Simulation summary

Formula & Space group & Theory & Result \\
\hline
tetragonal BaMgAg$_{2}$In intermetallic & #119 & DFT (r2SCAN) & electrons per atom (filled shells, Ba 5p) 6.0; band centre from the Fermi level (filled shells, Ba 5p) -13.91 eV; electrons per atom (filled shells, Ag 4d) 9.9; band centre from the Fermi level (filled shells, Ag 4d) -5.07 eV; electrons per atom (filled shells, In 5s) 1.6; band centre from the Fermi level (filled shells, In 5s) -5.36 eV \\
hexagonal CaRh$_{3}$GaSn intermetallic & #187 & DFT (r2SCAN) & electrons per atom (filled shells, Sn 5s) 1.3; band centre from the Fermi level (filled shells, Sn 5s) -8.07 eV; electrons per atom (filled shells, Sn 5p) 2.7; band centre from the Fermi level (filled shells, Sn 5p) -3.46 eV \\
orthorhombic PtSnS$_{3}$ (platinum tin sulfide) & #62 & r2SCAN+rVV10 & electrons per atom (filled shells, Pt 5d) 8.2; band centre from the Fermi level (filled shells, Pt 5d) -5.01 eV; electrons per atom (filled shells, Sn 5s) 1.8; band centre from the Fermi level (filled shells, Sn 5s) -5.90 eV; electrons per atom (filled shells, Sn 5p) 1.8; electrons per atom (filled shells, S 3p) 4.5 \\
monoclinic Sc$_{3}$CSe$_{2}$ & #12 & DFT (r2SCAN) & electrons per atom (filled shells, Sc 3d) 1.8; band centre from the Fermi level (filled shells, Sc 3d) -3.40 eV; electrons per atom (filled shells, C 2p) 3.6; band centre from the Fermi level (filled shells, C 2p) -2.62 eV; electrons per atom (filled shells, Se 4p) 4.8; band centre from the Fermi level (filled shells, Se 4p) -4.64 eV \\
cubic ScTaFe$_{2}$ intermetallic & #225 & DFT (r2SCAN) & electrons per atom (filled shells, Sc 3d) 2.0; band centre from the Fermi level (filled shells, Sc 3d) -2.14 eV; electrons per atom (filled shells, Ta 5d) 4.1; band centre from the Fermi level (filled shells, Ta 5d) -2.36 eV; electrons per atom (filled shells, Fe 3d) 6.9; band centre from the Fermi level (filled shells, Fe 3d) -1.64 eV \\
tetragonal BaCu$_{2}$As$_{2}$ (barium copper arsenide) & #139 & DFT (r2SCAN) & electrons per atom (filled shells, Ba 5p) 6.0; band centre from the Fermi level (filled shells, Ba 5p) -13.52 eV; electrons per atom (filled shells, Cu 3d) 9.7; band centre from the Fermi level (filled shells, Cu 3d) -3.14 eV; electrons per atom (filled shells, As 4s) 1.8; band centre from the Fermi level (filled shells, As 4s) -10.97 eV \\
hexagonal Y$_{3}$Se (yttrium selenide) & #187 & r2SCAN+rVV10 & electrons per atom (filled shells, Y 4d) 2.0; band centre from the Fermi level (filled shells, Y 4d) -1.42 eV; electrons per atom (filled shells, Se 4p) 4.6; band centre from the Fermi level (filled shells, Se 4p) -4.26 eV \\
orthorhombic SrIrIn intermetallic & #62 & DFT (r2SCAN) & electrons per atom (filled shells, Ir 5d) 8.5; band centre from the Fermi level (filled shells, Ir 5d) -1.88 eV; electrons per atom (filled shells, In 5s) 1.4; band centre from the Fermi level (filled shells, In 5s) -5.79 eV; electrons per atom (filled shells, In 5p) 2.1; band centre from the Fermi level (filled shells, In 5p) -2.79 eV \\
tetragonal Ba$_{2}$Sc$_{2}$Sn$_{2}$O (barium scandium tin oxide) & #139 & DFT (r2SCAN) & electrons per atom (filled shells, Sn 5p) 3.8; band centre from the Fermi level (filled shells, Sn 5p) -1.73 eV; electrons per atom (filled shells, O 2p) 5.1; band centre from the Fermi level (filled shells, O 2p) -5.22 eV \\
hexagonal Mn$_{3}$AsO$_{8}$ & #186 & r2SCAN+U & electrons per atom (filled shells, O 2p) 4.9; band centre from the Fermi level (filled shells, O 2p) -4.59 eV \\
rhombohedral Zr$_{3}$Ta$_{2}$C$_{5}$ (zirconium tantalum carbide) & #166 & DFT (r2SCAN) & electrons per atom (filled shells, Zr 4d) 2.8; electrons per atom (filled shells, Ta 5d) 3.6; electrons per atom (filled shells, C 2p) 3.3; band centre from the Fermi level (filled shells, C 2p) -3.73 eV \\
orthorhombic Mg$_{2}$MnO$_{2}$(BO$_{3}$) & #55 & r2SCAN+U & electrons per atom (filled shells, Mn 3d) 4.9; band centre from the valence band top (filled shells, Mn 3d) -3.80 eV; electrons per atom (filled shells, B 2p) 1.0; band centre from the valence band top (filled shells, B 2p) -5.50 eV; electrons per atom (filled shells, O 2p) 5.2; band centre from the valence band top (filled shells, O 2p) -3.77 eV \\
monoclinic K$_{2}$AgF$_{4}$ (potassium tetrafluoroargentate(II)) & #14 & DFT (r2SCAN) & electrons per atom (filled shells, K 3p) 6.0; band centre from the valence band top (filled shells, K 3p) -11.20 eV; electrons per atom (filled shells, Ag 4d) 9.3; band centre from the valence band top (filled shells, Ag 4d) -2.53 eV; electrons per atom (filled shells, F 2p) 5.7; band centre from the valence band top (filled shells, F 2p) -2.74 eV \\
tetragonal LaYCuZn intermetallic & #99 & DFT (r2SCAN) & electrons per atom (filled shells, La 5d) 2.5; band centre from the Fermi level (filled shells, La 5d) -1.65 eV; electrons per atom (filled shells, La 4f) 0.2; band centre from the Fermi level (filled shells, La 4f) -1.13 eV; electrons per atom (filled shells, Y 4d) 2.4; band centre from the Fermi level (filled shells, Y 4d) -1.91 eV \\
trigonal ThP$_{2}$O$_{6}$F$_{2}$ & #164 & r2SCAN+rVV10 & electrons per atom (filled shells, O 2p) 4.9; band centre from the valence band top (filled shells, O 2p) -2.40 eV; electrons per atom (filled shells, F 2p) 5.5; band centre from the valence band top (filled shells, F 2p) -4.83 eV \\
monoclinic Ca$_{2}$YPaSb$_{4}$ (calcium yttrium protactinium antimonide) & #10 & r2SCAN+rVV10 & electrons per atom (filled shells, Y 4d) 1.9; electrons per atom (filled shells, Pa 6d) 3.0; electrons per atom (filled shells, Pa 5f) 1.6; band centre from the valence band top (filled shells, Pa 5f) -0.91 eV; electrons per atom (filled shells, Sb 5s) 1.6; band centre from the valence band top (filled shells, Sb 5s) -8.57 eV \\
CaThCl6 & R-3 & r2SCAN+rVV10 & electrons per atom (filled shells, Th 6d) 2.0; electrons per atom (filled shells, Th 5f) 0.6; band centre from the valence band top (filled shells, Th 5f) -0.73 eV; electrons per atom (filled shells, Cl 3p) 5.5; band centre from the valence band top (filled shells, Cl 3p) -0.97 eV \\
tetragonal Ti$_{4}$VRu$_{5}$ intermetallic & #123 & DFT (r2SCAN) & electrons per atom (filled shells, Ti 3d) 2.7; band centre from the Fermi level (filled shells, Ti 3d) -2.86 eV; electrons per atom (filled shells, V 3d) 3.7; band centre from the Fermi level (filled shells, V 3d) -2.71 eV; electrons per atom (filled shells, Ru 4d) 7.4; band centre from the Fermi level (filled shells, Ru 4d) -3.21 eV \\
orthorhombic Sr$_{3}$YbMn$_{2}$O$_{8}$ (strontium ytterbium manganese oxide) & #38 & r2SCAN+U & electrons per atom (filled shells, Yb 5d) 1.0; band centre from the Fermi level (filled shells, Yb 5d) -3.47 eV; electrons per atom (filled shells, Yb 4f) 13.5; band centre from the Fermi level (filled shells, Yb 4f) -1.47 eV; electrons per atom (filled shells, Mn 3d) 4.8; band centre from the Fermi level (filled shells, Mn 3d) -4.64 eV \\
orthorhombic Rb$_{2}$AmCl$_{5}$ (rubidium americium chloride) & #62 & r2SCAN+rVV10 & electrons per atom (filled shells, Rb 4p) 6.0; band centre from the valence band top (filled shells, Rb 4p) -9.41 eV; electrons per atom (filled shells, Am 6d) 1.8; electrons per atom (filled shells, Am 5f) 6.2; band centre from the valence band top (filled shells, Am 5f) -0.63 eV; electrons per atom (filled shells, Cl 3p) 5.5 \\
orthorhombic Mn$_{2}$FeGe$_{3}$ (manganese iron germanide) & #65 & DFT (r2SCAN) & electrons per atom (filled shells, Mn 3d) 5.9; band centre from the Fermi level (filled shells, Mn 3d) -2.57 eV; electrons per atom (filled shells, Fe 3d) 6.9; band centre from the Fermi level (filled shells, Fe 3d) -2.60 eV; electrons per atom (filled shells, Ge 4s) 1.5; band centre from the Fermi level (filled shells, Ge 4s) -9.30 eV \\
Ti4Mn & I4/m & DFT (r2SCAN) & electrons per atom (filled shells, Ti 3d) 3.0; band centre from the Fermi level (filled shells, Ti 3d) -1.41 eV; electrons per atom (filled shells, Mn 3d) 6.1; band centre from the Fermi level (filled shells, Mn 3d) -1.55 eV \\
orthorhombic Li$_{6}$Eu$_{5}$Sn$_{9}$ intermetallic & #63 & DFT (r2SCAN) & electrons per atom (filled shells, Sn 5p) 3.0; band centre from the Fermi level (filled shells, Sn 5p) -2.17 eV \\
orthorhombic Ba$_{2}$NiPdIn$_{4}$ intermetallic & #38 & DFT (r2SCAN) & electrons per atom (filled shells, Ba 5p) 5.9; band centre from the Fermi level (filled shells, Ba 5p) -13.95 eV; electrons per atom (filled shells, Ni 3d) 9.0; band centre from the Fermi level (filled shells, Ni 3d) -1.43 eV; electrons per atom (filled shells, Pd 4d) 9.4; band centre from the Fermi level (filled shells, Pd 4d) -3.09 eV \\